When the band of the skeletal bend at C bonded to Mo and O (mixed with the skeletal bend at Mo bonded to five C and N; the lower in wavenumber of 2 such; one mode per cell) at the reacting site after the step Mo(CO)6 → Mo(CO)5* + CO on β-Si3N4(0001) with 6.0 NH2 and 6.0 NH per nm² (1.5 nm² cell) is calculated with r²SCAN+rVV10 (remark: not checked against measurements; the product may have lower forms), the infrared intensity per cell for polarization perpendicular to the surface is 0.1 km/mol.
When the band of the C-H stretch of CH3 bonded to N (one mode per cell) at the reacting site after the step O-H* + SiMe3(NMe2) → O-SiMe2(NMe2)* + CH4 on a-SiO₂ with 4.1 surface OH sites per nm² (1.5 nm² cell) is calculated with GGA-PBEsol (remark: not checked against measurements; one small patch, and a learned potential made the glass; the product may have lower forms; rough, from few k-points), the absolute IR intensity A per cell (E ∥ surface, both directions summed) is 3.2 km/mol.
We ran r²SCAN+rVV10 on the band of the antisymmetric C-H stretch of CH3 bonded to Si (6 modes per cell) at the reacting site after the step Si-H* + SiMe3(NMe2) → Si-SiMe3* + HNMe2 on fully H-covered Si(111) surface (one terminal H per first-layer Si) (1.2 nm² cell) (remark: not checked against measurements; this method's intensities are noisy on Si and Ge, and weak ones by twofold or more; the product may have lower forms) and found that its infrared intensity per cell for polarization perpendicular to the surface is 17 km/mol.
When the band of the antisymmetric Hf-O stretch of O bonded to two Hf (mixed with the antisymmetric Hf-O stretch of O bonded to three Hf; one mode per cell) at the reacting site after the step (O)2HfCl2* + H2O → (O)2HfCl(OH)* + HCl (earlier: HfCl4 binds at O-H and loses Cl as HCl, then the grafted group loses Cl as HCl to another O-H) on hydroxylated monoclinic HfO2(-111), with 2.3 terminal OH and 2.3 bridging OH per nm² (1.3 nm² cell) is calculated with GGA-PBEsol (remark: not checked against measurements; the product may have lower forms; rough, from few k-points), the absolute IR intensity A per cell (E ∥ surface, both directions summed) is 770 km/mol.
We ran rev-vdW-DF2 on the band of the twist of CH2 bonded to C and N (mixed with the rock of CH3 bonded to C; the lower in wavenumber of 2 such; 2 modes per cell) at the reacting site after the step O-H* + Hf(NEtMe)4 → O-Hf(NEtMe)3* + HNEtMe on Ge(100)-(2×1), with one OH and one H on each dimer, and every OH on the same side of the row (1.3 nm² cell) (remark: not checked against measurements; the product may have lower forms) and found that its infrared intensity per cell for polarization perpendicular to the surface is 0.7 km/mol.
When the band of the Si-H stretch of SiH bonded to two Ge and Si (one mode per cell) at the reacting site before the step Si-H* + MoO2Cl2 → Si-MoO2Cl* + HCl on hydrogen-covered (100) face of Si₀.₅Ge₀.₅ (2×1 phase, one H bound to each dimer atom) (1.2 nm² cell) is calculated with GGA-PBEsol (remark: not checked against measurements; one random arrangement of the alloy; rough, from few k-points), the absolute IR intensity A per cell (E ∥ surface, both directions summed) is 20 km/mol.
We ran r²SCAN+rVV10 on the band of the O-H stretch of OH bonded to two Al (the lower in wavenumber of 2 such; one mode per cell) at the reacting site after the step O-H* + O-HfCl3* → (O)2HfCl2* + HCl (earlier: HfCl4 binds at O-H and loses Cl as HCl) on α-Al₂O₃(0001) (hydroxylated, bridging OH: 15.3 nm⁻²) (1.4 nm² cell) (remark: not checked against measurements; the product may have lower forms) and found that its infrared intensity per cell for polarization perpendicular to the surface is 15 km/mol.
When the band of the Ga-O stretch of OH bonded to Ga (one mode per cell) at the reacting site after the step H2O(g) → OH* + H* (at two bonded surface atoms (bare Ga and bare N)) on clean GaN(10-10) (1.3 nm² cell) is calculated with r²SCAN+rVV10 (remark: not checked against measurements; the product may have lower forms), the infrared intensity per cell for polarization perpendicular to the surface is 29 km/mol.